First-principles data

| Compound | Symmetry | Case | Method | Remark | Result |
|---|---|---|---|---|---|
| alpha-quartz O$_{2}$Si | - | complex formed by Ga replacing Si and N replacing O ($\mathrm{Ga_{Si}}$–$\mathrm{N_{O}}$) | hybrid DFT (HSE06) | the host may rearrange around Ga_Si–N_O(+3); Ga_Si–N_O(+3) may not be converged | binding energy (p-type limit, E$_{F}$ = E$_{v}$, positive means attraction) 4.03 eV |
| ordered Hf$_{0.5}$Zr$_{0.5}$O$_{2}$ | Pc | complex formed by Sc replacing Hf and Y replacing Hf ($\mathrm{Sc_{Hf}}$–$\mathrm{Y_{Hf}}$), an ordered alloy | hybrid DFT (HSE06) | - | transition level ε(2−/0) measured from the VBM 1.01 eV; transition level ε(2−/0) measured down from the CBM 4.57 eV |
| O$_{5}$SrTi$_{2}$ | C2 | (100) slab, top layer O, then Sr, from the bulk band edges | hybrid DFT (HSE06) | - | VBM depth below vacuum 7.44 eV |
| fcc Au | - | (110) slab, top layer Au, then Au | DFT (r2SCAN) | - | shift of the outer Au atoms toward the vacuum, relative to the slab midplane -0.12 Å |